When surface decomposition of AlHI2* to AlI2* + H* on the Al termination of θ-CuAl2(001) is calculated with harmonic transition-state theory on rev-vdW-DF2 (remark: this method missed its lab check on barriers), the log10(kf/s⁻¹) at 200 °C is 8.1, the log10(kf/s⁻¹) at 300 °C is 8.9, the log10(kf/s⁻¹) at 400 °C is 9.5, the log10 of the backward rate constant in site⁻¹ s⁻¹ at 300 °C and unit coverages is 9.0 and the log10 of the reaction probability per incident gas molecule at 300 °C is 0.0. When the reaction Si-N + H2O → Si-OH + H-N of one molecule with one Si-N bond in amorphous Hf2Si2O5N2 network (at one 1.69 Å bond picked as typical, with the attacked Si bonded to 3 O and 1 N, and the leaving N to 2 Si and 1 Hf at angles of 121° and 139° to the bond, with the molecule beside it, before it reacts) is calculated with r2SCAN+rVV10 (remark: a learned potential made the glass; other bonds change too), the net atomic charge on the attacked Si (Bader) is 3.20 e, the Bader charge on the leaving N atom is -2.10 e, the partial charge (Bader) on the molecule's O is -1.29 e and the QTAIM charge of the transferred H atom is 0.63 e. We ran DFT-r2SCAN on wurtzite GaN doped with 25% Sc on the cation sites ((0001) film at 0% biaxial strain, one quasi-random Ga36Sc12N48 cell, single domain) (remark: the same calculation in r2SCAN+rVV10 missed its lab check) and found that its piezoelectric modulus d33,f of a laterally clamped film along the surface normal is 5.31 pm/V. We ran PBEsol + Boltzmann transport with a constant mean free path on thiospinel CuIr2S4 (Fd-3m, No. 227) (r2SCAN structure) (remark: not checked against measurements) and found that its three-axis-averaged transverse orbital Δρ/ρ(0) at Bℓ = 100 T nm (ℓ the mean free path) is 1.2 %, its three-axis-averaged transverse orbital Δρ/ρ(0) at Bℓ = 1000 T nm (ℓ the mean free path) is 40 %, its ordinary (orbital) longitudinal magnetoresistance averaged over three axes at a field–mean-free-path product of 100 T nm is 0.74 % and its ordinary (orbital) longitudinal magnetoresistance averaged over three axes at a field–mean-free-path product of 1000 T nm is 19 %. When one He atom in amorphous AlN network is calculated with rev-vdW-DF2 on r2SCAN+rVV10 geometries (remark: not checked against measurements; a learned potential made the glass), the E_sol (most stable site, vs. free gas, < 0 if bound, median of 5 cells) is 0.59 eV. We ran ωB97M-V//ωB97X-D3(BJ) on the gas-phase dissociation SeCl(SMe)⁺ → Se(SMe)⁺ + Cl (remark: not checked against measurements) and found that its dissociation energy at 0 K is 2.28 eV. When an unsupported 8-cation-layer (001) slab cleaved from ferroelectric o-ZrO2 (Pca21) (polar axis c, with 2 H2O taken up on each face and 1 × (H⁺ taken off on the positive face and H⁺ added on the negative face) per 27 Å² cell) is calculated with HSE06 on r2SCAN+rVV10 geometries (remark: this method missed its lab check; sensitive to the arrangement of H; the k-mesh can miss a band edge), the ionisation potential from the bulk valence band maximum at the positively polarised face is 6.90 eV and the IP (bulk VBM, P⁻ surface) is 6.08 eV. When the reaction CH2CHC* + O* → CHCHC* + OH* on the Co(0001) surface is calculated with optB88-vdW//rev-vdW-DF2 (remark: the same calculation in rev-vdW-DF2 missed its lab check), the energy barrier measured from the isolated adsorbed reactants is 1.24 eV. When an yttrium-for-boron substitution in zinc blende BAs (neutral, Y relaxed off the site, like an interstitial beside a vacancy, 1e20 defects/cm³) is calculated with PBEsol (partly with r2SCAN force constants) + T-matrix and Boltzmann transport (remark: the same calculation in r2SCAN missed its lab check; from a small supercell, whose images affect the defect strongly), the reduction in lattice thermal conductivity at 300 K is 93 % and the thermal resistivity increment ΔW (300 K) is 10 m K/kW. When SiH2F on the Si-terminated PtSi(011) surface (axes b < a < c) is calculated with rev-vdW-DF2, the nearest-neighbor distance from adsorbate Si to surface Si is 2.35 Å, the F–Si bond distance in the adsorbate is 1.62 Å and the Si–H bond distance in the adsorbate is 1.49 Å. We ran DFT-r2SCAN on a-InGaZnO4 (cooled at 270 K/ps) with interstitial O (at a site where it rests at charge 0 as a peroxide ion, with O bonded to Zn at 1.91 Å, Zn at 1.98 Å, and O bonded to Ga at 1.91 Å, Zn at 2.16 Å, Fermi level at the conduction band minimum, against ½O2) (remark: a learned potential made the glass; not checked against measurements, and a related check on crystals missed; one site in one model) and found that its formation energy at charge 0 is 0.49 eV and its formation energy at charge -2 is -1.36 eV. We ran detailed balance with unit sticking on optB88-vdW//rev-vdW-DF2 on CH2NH adsorbed on N-terminated ε-TaN(10-11) (remark: the same calculation in rev-vdW-DF2 missed its lab check on binding energies) and found that its log10 k_des (s⁻¹) at 200 °C is -16.7, its log10 k_des (s⁻¹) at 300 °C is -10.7 and its log10 k_des (s⁻¹) at 400 °C is -6.5. When the 14 O atoms (those within 4 Å of the defect) at an O vacancy holding two H (charge 0; as two H on metals; the missing O was bonded to 2 Ga and 1 Zn; nearest metals Ga at 1.9 Å, Zn at 1.9 Å, Ga at 2.2 Å, Ga at 2.8 Å and In at 3.6 Å) in amorphous InGaZnO_x (In/Ga/Zn molar ratio 2/1/1) is calculated with DFT-r2SCAN (remark: not checked against measurements; a learned potential made the glass; includes a lasting rearrangement of the glass), the mean O 1s ΔBE (initial state, same atoms, defective minus defect-free) is -0.01 eV. When silicon (space group Fd-3m) with a substitutional antimony concentration of 1.5×10²¹ atoms/cm³ (3.12 at.%) (periodic array of neutral dopants, at the undoped r2SCAN lattice, site symmetry -43m) is calculated with DFT-r2SCAN (remark: not checked against measurements), the mean NN distance dNN of Sb is 2.560 Å, the displacement of the Sb atom from its ideal lattice site is 0.00 Å and the average first-shell distance around the replaced atom in the undoped lattice is 2.357 Å. When Pca2₁ Hf0.5Zr0.5O2 with 12.5% Er on cation sites, compensated by vacancies on 3.12% of O sites (stress-free, one quasi-random Hf14Zr14Er4O62 cell, single domain, axis 1 the long one and 3 along the polarization as counted from fluorite) is calculated with r2SCAN+rVV10 (remark: not checked against measurements), the elastic constant C11 is 341 GPa, the elastic constant C22 is 384 GPa, the elastic constant C33 is 388 GPa, the elastic constant C23 is 134 GPa, the elastic constant C13 is 118 GPa and the elastic constant C12 is 148 GPa. We ran harmonic free energies on rev-vdW-DF2 on the NO adlayer on the Mo/Si-terminated (110) surface of tetragonal MoSi2 (1.25 nm² cell) (remark: not checked against measurements; rough, and ignores reactions) and found that its thermodynamic equilibrium coverage (T = 200 °C, p = 10 Pa NO) is 8.0 per nm², its thermodynamic equilibrium coverage (T = 300 °C, p = 10 Pa NO) is 8.0 per nm² and its thermodynamic equilibrium coverage (T = 400 °C, p = 10 Pa NO) is 8.0 per nm².